At the a mean-field microkinetic model on r2SCAN+rVV10//rev-vdW-DF2 (worse than guessing on published processes) level, thermal atomic layer deposition of Rh on Rh(111) from Rh(acac)(CO)2 and HCHO, with the metal precursor dosed first (doses: 10 Pa for 2 s then 100 Pa for 10 s, with 5 s purges, acac: acetylacetonate) (remark: this model missed its lab check; the model has no sink for the precursor's carbon, so any that stays limits growth; saturation is unsure, as dense layers rebuild the surface; the slab's lower magnetic state isn't used; unlimited, CVD-like growth from an endless supply of gas, with solid C favoured) shows a net Rh atom uptake per ALD cycle at 400 °C of 19 atoms/nm².